Compound & Space group & System & Theory & Remark & Result \\
\hline
sapphire (Al2O3) & - & Al-site Ge neighboring an Al monovacancy (Ge_Al–V_Al), charge -1, spin 1/2, about C1 symmetry, nucleus: O with 4 Al at 1.87 to 2.02 Å, 2.5 Å from the atom with the most spin & HSE06 hybrid DFT & - & isotropic ¹⁷O hyperfine coupling a -16.2 MHz; axial ¹⁷O hyperfine coupling b (A∥ = a + 2b) -18.1 MHz; quadrupole coupling eQVzz/h of ¹⁷O -1.09 MHz; field-gradient asymmetry η 0.83; net spin on the atom (in its Voronoi cell) 0.101 electrons; net s spin on the atom (in its PAW sphere) 0.003 electrons \\
Si2W & - & (3 2 -3) face, C11b structure, unreconstructed, vicinal to (110) & DFT (PBEsol) & not checked against measurements & work function 4.4 eV \\
bare Mo(110) & - & ordered monolayer of the amine C6H7N (R-NH2 → RNH2*, R = phenyl), 4.77 molecules per nm², 2 per cell & rev-vdW-DF2 & - & mean number of bonds to the surface 1 per molecule; mean bond length from the molecule's N to the surface's Mo 2.39 Å \\
an isolated pair of neutral Ti and Hg atoms & - & lowest electronic state found, relative to the separate atoms & scalar-relativistic LDA & not checked against measurements & interaction energy (0.7 Å apart) 732.9 eV; interaction energy (0.8 Å apart) 431.5 eV; interaction energy (0.9 Å apart) 264.3 eV; interaction energy (1 Å apart) 166.9 eV; interaction energy (1.1 Å apart) 107.4 eV; interaction energy (1.2 Å apart) 70.16 eV \\
SiZr & Cmcm & randomly located silicon vacancy defects (V_Si), 12% of Si sites, equivalent to 6.2 per 100 total lattice sites & DFT (PBEsol) & - & shortest distance from Si to the nearest Si 2.39 Å; shortest distance from Si to the nearest Zr 2.67 Å; shortest distance from Zr to the nearest Zr 3.21 Å \\
an adlayer of atomic N on Al-terminated NiAl(100) & - & 1.0 nm² cell & rev-vdW-DF2 & the surface itself rearranges & work function (12.1 per nm²) 3.69 eV; mean Bader charge per adsorbate (12.1 per nm²) -2.21 e; work function (13.1 per nm²) 4.00 eV; mean Bader charge per adsorbate (13.1 per nm²) -2.19 e \\
wurtzite GaN doped with 16.7% In on the cation sites & - & (0001)-oriented film at -3% biaxial strain, single Ga40In8N48 special quasirandom structure & r2SCAN+rVV10 & - & effective coordination number of Ga 4.0; mean bond length of Ga 1.924 Å; effective coordination number of In 4.0; mean bond length of In 2.092 Å; effective coordination number of N 3.9; mean bond length of N 1.942 Å \\
3C-CSi & F-43m & Si-site La (La_Si), q = -1, without phonon-carrier scattering & HSE06 (partly with r2SCAN force constants) + T-matrix and Boltzmann transport & the same calculation in r2SCAN missed its lab check on dopants that give free carriers; the defect's scattering is probably a little low; may not be converged in the phonon mesh; from a small supercell, whose images affect the defect strongly & threshold defect concentration (lowering the lattice thermal conductivity at 300 K by 10%) 2e+18 cm⁻³; threshold defect concentration (lowering the lattice thermal conductivity at 300 K by 50%) 3.5e+19 cm⁻³ \\
bare W(110) slab & - & reaction Mo(PhEt)2 → C16H19Mo* + H* (by C-H scission; Mo(PhEt)2 = bis(ethylbenzene)molybdenum) at a full inhibitor layer of trimethoxy(propyl)silane (bound by Si(nPr)(OMe)3 → SiC5H13O2* + CH2O* + ½ H2; 2.0 per nm²), less one molecule per cell,, slab cell with a surface area of 1.48 nm² & optB88-vdW//r2SCAN+rVV10 & not checked against measurements; the reference layer relaxed to a lower form & reaction energy (from the separated reactants to the adsorbed products) -1.67 eV \\
bare Si(001)-2×1 & - & band of the Si-H stretch of SiH bonded to C and two Cl (one mode per cell) at the reacting site after the step SiH2Cl2(g) → SiHCl2* + H* (at the two atoms of one dimer (bare Si and bare C)), A_cell = 2.4 nm² & DFT (PBEsol) & not checked against measurements; the product may have lower forms; rough, from few k-points & infrared intensity (per cell, summed over both in-plane directions) 170 km/mol \\
β-N4Si3 & - & Si-site Hg (Hg_Si), total spin moment of 1 μB in the -3 charge state and 0 μB in the -4 charge state & r2SCAN meta-GGA & it has rearranged away from the named sites; one charge is never the lowest (negative U); an unsure charge correction; this method missed its lab check & transition level above valence band (-3/-4) 4.13 eV; transition level below conduction band (-3/-4) 0.86 eV \\
CHCHCHCHCC* on Cu(111) & - & - & optB88-vdW//rev-vdW-DF2 & the same calculation in rev-vdW-DF2 missed its lab check & formation energy (against CH4(g) and H2(g)) 9.02 eV \\
180° domain wall parallel to (10-10) in Ga0.870Sc0.130N (wurtzite, P6_3mc) & - & zigzag IDB*, single disorder realization, 216 sites & r2SCAN+rVV10 & - & mean bond length of Ga (inside a domain) 1.951 Å; mean bond length of Sc (inside a domain) 2.065 Å; mean bond length of Ga (at the wall) 1.946 Å; mean bond length of Sc (at the wall) 2.067 Å \\
[Al(C6H4O2)2(H2O)2]− in water & - & octahedral, singlet, ligand bound by 4 phenolic O; ligand, in any protonation state: catecholate & B3LYP-D4/C-PCM with 12 explicit outer waters & - & mean bond length from Al to the ligand's phenolic O 1.882 Å; mean bond length from Al to water 1.988 Å; number of hydrogen bonds donated to the outer waters 4; number of hydrogen bonds accepted from the outer waters 6 \\
gas-phase reaction BMe(OH)2 → BMe(OH) + OH & - & - & CCSD(T)//PBE0-D3(BJ) & not checked against measurements & bond dissociation enthalpy at 298 K 614.8 kJ/mol \\
Rh & Fm-3m & Si randomly substituted for Rh, 12.0 defects per 100 lattice sites, static lattice, directionally averaged & r2SCAN + Kubo-Greenwood on PBEsol geometries & not checked against measurements & residual resistivity 45.2 μΩ cm; residual resistivity per defect concentration 3.8 μΩ cm per % of sites \\